Computed values

When a Zn atom (bonded to 5 O at 1.97 to 2.45 Å) in amorphous Ga-Zn-O with Ga:Zn = 1:2 (defect-free, melt-quenched sample 2) is calculated with r2SCAN (remark: such values missed their lab check; a learned potential made the glass), the ⁶⁷Zn quadrupolar coupling constant C_Q is 27.9 MHz and the EFG asymmetry parameter η is 0.52.

When one added water molecule (whole or as two hydroxyls) in amorphous In-Ga oxide (In:Ga = 2:1) (charge 0, as a whole molecule, with O bonded to In at 2.39 Å) is calculated with r2SCAN (remark: a learned potential made the glass), the highest local vibrational mode frequency of the defect (harmonic, frozen host) is 3289 cm⁻¹ and the Bader partial charge on that oxygen is -1.29 e.

When tetragonal HfO2 (P42/nmc) whose cation sites are 3.12% La and 3.12% Al and whose O sites are 1.56% vacant for charge compensation (no applied stress, one SQS realization with cell contents Hf30LaAlO63) is calculated with r²SCAN+rVV10 (remark: the tetragonal cell is distorted, and is tetragonal only on average), the effective coordination number of O is 3.3 and the average bond distance of O to its bonded neighbors is 2.126 angstrom.

We ran r2SCAN on an O atom (bonded to 2 In and 1 Ga; 3.26 Å from the defect) at interstitial H (charge +1; as a hydroxyl; nearest metals Zn at 2.4 Å, In at 2.6 Å, Ga at 2.6 Å, In at 2.8 Å and In at 3.1 Å) in non-crystalline In–Ga–Zn oxide with [In]:[Ga]:[Zn] = 5:1:3 (remark: not checked against measurements; a learned potential made the glass; without the cell's charged background, about 0.2 eV higher per unit of positive charge; with the core hole its sign may differ) and found that its O 1s binding energy shift in the initial-state approximation, relative to the O mean in the pristine film is -0.04 eV and its initial-state chemical shift of the O 1s XPS binding energy from the same atom's defect-free value is 0.01 eV.

We ran r²SCAN+rVV10 on CH4/porous graphene (one molecule, free-standing sheet, fused two-ring C10 unit removed, 8 rim atoms with one H each) (at the equilibrium physisorption geometry) and found that its distance dCM along the surface normal from the sheet's mid-plane to the centre of mass is 2.08 angstrom, its in-plane distance from the molecule's centre of mass to the defect centre is 0.30 angstrom, its q_Bader(molecule) is 0.00 e, its shortest distance from the molecule's H to the sheet's H is 2.38 Å, its d_min(C_mol–H_sheet) is 2.94 angstrom and its longest C-H bond length in the molecule is 1.092 Å.

When SiH2CH2CHCH2* decomposition to CH2CHCH2* + SiH2* on an Ni-terminated δ-Ni2Si(100) slab with axes labelled so that b < a < c is calculated with r²SCAN+rVV10//rev-vdW-DF2 (remark: the same calculation in rev-vdW-DF2 missed its lab check), the Ea from the adsorbed reactant is 1.11 eV.

We ran HSE06 ΔSCF on r²SCAN geometries on an O atom (neighbours Ga at 1.88 Å (which has 4 O), In at 2.05 Å (5 O), Zn at 2.18 Å (5 O), In at 2.22 Å (6 O)) in amorphous In-Ga-Zn oxide (In:Ga:Zn = 10:1:1) (defect-free, quenched sample 4) (remark: not checked against measurements; a learned potential made the glass) and found that its core-electron binding energy shift ΔCEBE of O 1s from the O mean in the defect-free film is 0.16 eV.

When a C atom (in C5H7O2; bonded to O and 2 C; one of 2 alike) of reacted acetylacetone (enol) (split into C5H7O2 (on Hf) and H (on O)) on bare monoclinic HfO2(-111) (coverage 0.76 per nm²) is calculated with PBEsol ΔSCF on r²SCAN+rVV10 geometries (remark: not checked against measurements; other products may be lower; less sure, as electrons probably drifted into a level that the hole pulls down), the ΔBE(C 1s) vs. C bound to O and 2 C in Hacac(g), with bonds of 1.31, 1.38 and 1.49 Å to heavy atoms is -0.59 eV.

We ran RPBE-D3//r²SCAN+rVV10 on AlMe3 adsorbed on bare 4H-SiC(11-20) (undissociated, 0.93 molecules/nm²) (remark: the same calculation in r2SCAN+rVV10 missed its lab check) and found that its Ead with ½ E(Al2Me6) as the gas-phase reference is -2.43 eV.

We ran LDA on perovskite BaTiO3 with 2 Ta substituting for Ti and 1 Ba vacancy per 8 formula units (most stable configuration found, fully relaxed, monoclinic Cm, pseudocubic a ≤ b ≤ c) (remark: not checked against measurements; the cell is polar, so this may be a frozen ferroelectric's response; includes local shifts around the defects) and found that its point-charge polarization with formal ionic charges is 13.7 μC cm⁻².

We ran harmonic transition-state theory on r²SCAN+rVV10//rev-vdW-DF2 on the reaction Ru(EtCp)(dmpd)* + H* → Ru(EtCp)* + Hdmpd* on Ru(10-15) (Hdmpd: 2,4-dimethyl-1,3-pentadiene, dmpd: 2,4-dimethylpentadienyl) (remark: the same calculation in rev-vdW-DF2 missed its lab check on barriers; the barrier may be far too high, as the path may not begin at the reactant's lowest pose; only an estimate, as no saddle converged) and found that its log10 k_fwd (s⁻¹ per site, unit coverages) at 200 °C is -6.3, its log10 k_fwd (s⁻¹ per site, unit coverages) at 300 °C is -2.9, its log10 k_fwd (s⁻¹ per site, unit coverages) at 400 °C is -0.5 and its lg(k_rev/s⁻¹) at 300 °C, site-normalised, unit coverages is -18.8.

When the etch step *AlF + *F → AlF2(g) (the Al is an adatom, and takes F from the terrace) on Al(111) at a terrace loading of 3.6 F/nm² (1.10 nm² surface cell) is calculated with rev-vdW-DF2//r²SCAN+rVV10 (remark: not checked against measurements; a lower path may exist; the open-shell product is less sure; the saddle may be that of another motion), the Ea,overall (largest rise from any state to a later one, incl. desorption) is 2.11 eV.